Simulation summary

We ran WC on BiSbTe3 (Cc) and found that its computed band-gap energy is 0.20 eV.
When monoclinic As1 Nb4 P3 (C2) is calculated with BLYP, the atomic volume is 17.4 Å3/atom.
We ran r2SCAN+rVV10 on rhombohedral Al1 Co1 (R-3m) (+0.5% biaxial strain in the (0001) plane) and found that its net magnetization is 0.84 μ_B/atom.
When monoclinic Au1 Bi2 Pt1 Sn6 (C2) is calculated with PBEsol, the mass density is 9.994 g/cm^3, the mean NN distance is 2.822 angstrom, the lattice constant a is 6.550 angstrom, the lattice parameter b is 11.86 angstrom, the lattice constant c is 6.513 angstrom and the conventional unit cell angle β is 90.08 degrees.
When orthorhombic Nb1 Ti1 (Pmmn) is calculated with PBEsol, the computed band-gap energy is 0.00 eV.
We ran GW (G0W0 from PBE) on tetragonal Hf1 O4 Ti1 (I-4m2) (+3% uniaxial strain along [001], other dimensions held) and found that its computed band-gap energy is 4.04 eV. In the lab, Hf1 O4 Ti1 (orthorhombic, Pbcn) shows an optical gap of 3.42 eV (film, as deposited, indirect allowed transition, XPS Hf:Ti 0.48:0.52, optical absorption).
When HfZrO4 (Cmmm) is calculated with LDA (remark: doubtful: it includes the strain energy of another functional's geometry), the relative total energy (C2/m phase taken as zero) is 12.15 meV atom⁻¹.
When Sr2TiNbO6 (P4/mmm) (-3% uniaxial strain along [100]) is calculated with PBEsol, the lattice constant c is 7.974 angstrom, the mass density is 5.607 g/cm^3, the mean NN distance is 2.099 angstrom, the shortest center-to-vertex distance in the Ti coordination polyhedron is 1.920 angstrom, the longest Ti–X distance (X = first-shell neighbor) is 1.992 angstrom and the mean ε_trans is 0.647 %.
We ran PBEsol on rhombohedral Al6 Ga1 P7 (R3m) (remark: without LO-TO splitting) and found that its highest phonon wavenumber at q = 0 (without LO–TO splitting) is 479 1/cm.
When rhombohedral Ge3 Si7 (R3m) is calculated with r2SCAN, the atomic volume is 20.8 Å3/atom.
When monoclinic Ge3 O8 Si1 (P2) (+3% shear strain between [001] and [010]) is calculated with rigid-ion Morse (force field), the E_strained − E_unstrained is 2.210 meV atom⁻¹ and the σ_shear is 2.586 GPa.
We ran LDA on rhombohedral Fe1 Pd1 (R-3m) and found that its density of states within about 0.2 eV of the Fermi energy is 0.836 states/eV per atom, its average Fermi velocity is 3.955 10⁵ m/s, its DOS spin polarization near EF is -67.35 % and its largest local spin magnetic moment μ_spin is 2.815 μ_B. When Fe1 Pd1 (CuAuI type, P4/mmm) is measured, the ordered moment is 2.85 μB (for Fe).
When Si2CGe (P3m1) (+3% biaxial strain in the (0001) plane) is calculated with LDA, the density of states within about 0.2 eV of the Fermi energy is 0.124 states/eV per atom.
We ran LDA on tetragonal Ba1 O6 Pb2 Sr1 (P4/mmm) and found that its mass density is 8.229 g/cm^3, its mean NN distance is 2.267 angstrom, its lattice constant a is 4.203 angstrom, its lattice constant c is 8.401 angstrom and its average of the 6 shortest interatomic distances from the Pb site is 2.101 angstrom.
When hexagonal Ag3 Ni2 Sr1 (P6/mmm) (-1% biaxial strain in the (0001) plane) is calculated with LDA (remark: doubtful), the density of states within about 0.2 eV of the Fermi energy is 0.541 states/eV per atom.
We ran PBE on TaVO5 (Cm) and found that its computed minimum direct band gap is 1.759 eV.
We ran MACE-MPA-0 (machine-learned potential) on calcite-type VBO₃ and found that its compression modulus is 194 GPa.
We ran PBEsol on cubic Cd1 Mg3 S4 (P-43m) (-1.5% biaxial strain in the (111) plane) and found that its electron band mass is 0.23 mₑ.
When monoclinic Rh1 Ru1 (C2) (at 16 GPa) is calculated with PBEsol, the density of states within about 0.2 eV of the Fermi energy is 0.876 states/eV per atom.
We ran PBEsol on cubic B1 In3 P4 (P-43m) (at 2 GPa) and found that its electron band mass is 0.27 mₑ.
When rhombohedral Al1 In1 O3 (R3m) (-1.5% biaxial strain in the (10-10) plane) is calculated with HSE06@PBE, the computed minimum direct band gap is 3.974 eV.
We ran rev-vdW-DF2 on trigonal S1 Se7 Ti4 (P3m1) and found that its density of states within about 0.4 eV of the Fermi energy is 0.527 states/eV per atom.
When SnSiO4 (Cmmm) (-0.8% biaxial strain in the (100) plane) is calculated with PBE, the lowest zone-centre optic mode frequency (negative when imaginary) is 137.7 1/cm and the mean electronic dielectric constant ε∞ is 4.097.
We ran rSCAN on tetragonal Br1 Cs1 F1 (I4/mmm) (+1.5% biaxial strain in the (001) plane) (remark: doubtful) and found that its hole eff. mass (directional harmonic avg.) is 3.073 mₑ.
When cubic Cu2 O1 (Pn-3m) is calculated with HSE03, the computed band-gap energy is 1.82 eV. When Cu2 O1 (Pn-3m) is measured, the band gap is 2.02 eV.
We ran EAM (force field) on trigonal Fe8 Ta1 W3 (P3m1) and found that its Hill shear modulus is 98.35 GPa, its Young's modulus E in the Hill approximation is 260.4 GPa, its C11 is 390.0 GPa, its C12 is 176.8 GPa, its C13 is 174.5 GPa and its C33 is 384.2 GPa.
When rutile-type MnF₂ is calculated with PBEsol (remark: doubtful), the computed minimum direct band gap is 2.134 eV. Experiment gives MnF2 (P42/mnm) a band gap of 9.0 eV (rutile).
We ran PBE on hexagonal Al1 Ru1 (P-6m2) (on the lattice of AgAl) (remark: without LO-TO splitting) and found that its highest phonon wavenumber at q = 0 (without LO–TO splitting) is 189 1/cm.
We ran PBE+D3(BJ) on rhombohedral Al1 Au1 Br4 (R-3m) and found that its density of states within about 0.2 eV of the Fermi energy is 0.925 states/eV per atom.
When In3GaN4 (Pm) is calculated with revPBE (remark: doubtful: the gap is so narrow that the bands may be crossed or inverted), the computed minimum direct band gap is 0.040 eV.
When Re3Ir (I4/mmm) (+1% biaxial strain in the (001) plane) is calculated with MACE-MPA-0 (machine-learned potential), the E_strained − E_unstrained is 5.361 meV atom⁻¹ and the ⟨σ∥⟩ (tension positive) is 5.710 GPa.
We ran rev-vdW-DF2 on tetragonal Cl2 Cu1 O2 Pb2 (I4/mmm) and found that its mass density is 7.585 g/cm^3, its mean NN distance is 2.436 angstrom, its lattice constant a is 3.984 angstrom, its lattice constant c is 16.02 angstrom and its average of the 4 shortest interatomic distances from the Pb site is 2.637 angstrom.